Simulation summary

thortveitite-type Ca<sub>2</sub>As<sub>2</sub>O<sub>7</sub>, mobile holes (h⁺); r2SCAN with spin–orbit coupling; S at carrier concentration 1e+18 cm⁻³ and T = 300 K 719 μV K⁻¹; S at carrier concentration 1e+19 cm⁻³ and T = 300 K 521 μV K⁻¹; S at carrier concentration 1e+20 cm⁻³ and T = 300 K 325 μV K⁻¹; S at carrier concentration 1e+21 cm⁻³ and T = 300 K 146 μV K⁻¹
Zn<sub>2</sub>Ge<sub>3</sub>O<sub>8</sub> [P4<sub>3</sub>32, #212], absolute temperature 300 K; r2SCAN; median phonon mean free path for heat conduction 140 nm; median group velocity v<sub>g</sub> of the heat carriers 3.6 km/s; κ-weighted median phonon relaxation time 39 ps
CoPtRuO6 [P-31c]; r2SCAN+U; vibrational free energy at 50 K 69 meV atom⁻¹; vibrational free energy at 100 K 68 meV atom⁻¹; vibrational free energy at 200 K 60 meV atom⁻¹; vibrational free energy at 298 K 45 meV atom⁻¹; vibrational free energy at 600 K -36 meV atom⁻¹; vibrational free energy at 1000 K -199 meV atom⁻¹
FeO [C2/m, #12], Fe 2p3/2 core electrons; HSE06; binding energy relative to the valence band maximum 705.27 eV
Sr<sub>2</sub>BiSbO<sub>6</sub> [C2/m, #12], mobile holes (h⁺); r2SCAN with spin–orbit coupling; S at carrier concentration 1e+18 cm⁻³ and T = 900 K 731 μV K⁻¹; S at carrier concentration 1e+19 cm⁻³ and T = 900 K 533 μV K⁻¹; S at carrier concentration 1e+20 cm⁻³ and T = 900 K 335 μV K⁻¹; S at carrier concentration 1e+21 cm⁻³ and T = 900 K 142 μV K⁻¹
Ba<sub>3</sub>Te<sub>2</sub>Se [P-3m1, #164]; r2SCAN with spin–orbit coupling; intrinsic electrical conductivity divided by the relaxation time at 900 K 0.00017 ×10¹⁸ per Ω m s
Hf<sub>2</sub>ZrNi<sub>4</sub>Sb<sub>4</sub> [I-42m, #121]; r2SCAN with spin–orbit coupling (remark: The undoped crystal's own electrons and holes change the coefficient by 10 μV/K or more up to 10¹⁸ per cm³ at 600 K and up to 10¹⁹ at 900 K, and the second set's often at heavier doping and lower temperature too. Those values, of which some even have their sign reversed, hang on the gap, and on giving electrons and holes the same relaxation time. HSE06 gives these bands a gap of 0.87 eV); intrinsic electron or hole concentration at 600 K 1.3e+17 cm^-3; intrinsic electron or hole concentration at 900 K 3.4e+18 cm^-3
iridarsenite (IrAs<sub>2</sub>); r2SCAN; vibrational free energy at 50 K 37 meV atom⁻¹; vibrational free energy at 100 K 35 meV atom⁻¹; vibrational free energy at 200 K 20 meV atom⁻¹; vibrational free energy at 298 K -4 meV atom⁻¹; vibrational free energy at 600 K -122 meV atom⁻¹; vibrational free energy at 1000 K -337 meV atom⁻¹
Sr6BiAlB6O18 [R-3, rhombohedral], 300 K; r2SCAN; median phonon mean free path for heat conduction 21 nm; median group velocity v<sub>g</sub> of the heat carriers 2.7 km/s; κ-weighted median phonon relaxation time 5.7 ps
MgSeO<sub>3</sub> [Pnma, #62], mobile holes (h⁺); HSE06 with spin–orbit coupling; S at carrier concentration 1e+18 cm⁻³ and T = 900 K 788 μV K⁻¹; S at carrier concentration 1e+19 cm⁻³ and T = 900 K 589 μV K⁻¹; S at carrier concentration 1e+20 cm⁻³ and T = 900 K 391 μV K⁻¹; S at carrier concentration 1e+21 cm⁻³ and T = 900 K 197 μV K⁻¹
InAlSb2 [R3m]; r2SCAN with spin–orbit coupling (remark: The undoped crystal's own electrons and holes change the coefficient by 10 μV/K or more up to 10¹⁸ per cm³ at 900 K, and the second set's often at heavier doping and lower temperature too. Those values hang on the gap, and on giving electrons and holes the same relaxation time. r2SCAN usually makes a gap too narrow. HSE06 gives these bands a gap of 0.91 eV); intrinsic electrical conductivity divided by the relaxation time at 600 K 0.0029 ×10¹⁸ per Ω m s; intrinsic electrical conductivity divided by the relaxation time at 900 K 0.067 ×10¹⁸ per Ω m s
Sr<sub>6</sub>ScAl(BO<sub>3</sub>)<sub>6</sub> [R-3, #148]; r2SCAN; low-frequency dielectric constant 10.1